Calculated properties

## SrAu3Zn2 in P6/mmm
PBEsol results
lowest optical-branch frequency at the BZ center (negative for an imaginary mode): 46.86 1/cm
phonon resistivity ρ_ph perpendicular to c at T = 300 K: 19.74 uOhm cm
c-axis electron-phonon resistivity at 300 K: 8.870 uOhm cm
dimensionless electron–phonon coupling λ_el-ph: 0.534
electron mean free path at 300 K: 7.934 nm

## MoFe3Si2 in #123, +1.6% axial strain in the [001] direction
r2SCAN results
average DOS within approximately ±0.2 eV of the Fermi level: 0.488 states/eV per atom
strain energy: 3.131 meV atom⁻¹
axial stress under uniaxial loading (tensile positive): 5.329 GPa

## α′-Ag3In in #221, applied [110]–[001] shear of +3.6%
HSE06 results
remark: doubtful
strain energy: 3.920 meV atom⁻¹

## Al2SSe2 in #9, +1% (010) biaxial strain
PBEsol results
lowest optical-branch frequency at the BZ center (negative for an imaginary mode): 65.71 1/cm
one-third of the trace of the high-frequency dielectric tensor: 5.750
n_∞ (orientational average): 2.398

## CaMgZnAl in #216
PET-MAD-S 1.6 (machine-learned potential) results
remark: without LO-TO splitting
ω_max(Γ): 250 1/cm

## LaScSi in #139
LAK results
theoretical band-gap energy: 0.0 eV

## CaBiS2Cl in #12
HSE06 results
theoretical direct band gap: 2.961 eV
hole effective mass m_h* harmonically averaged over directions: 1.786 mₑ
polycrystalline shear modulus in the Voigt-Reuss-Hill approximation: 16.08 GPa
VRH Young's modulus: 40.31 GPa
Hill-averaged Poisson ratio: 0.253
longitudinal sound velocity v_l (polycrystalline): 3.373 km s⁻¹

## La2TlTe in Cmcm
r2SCAN results
average DOS within approximately ±0.2 eV of the Fermi level: 0.659 states/eV per atom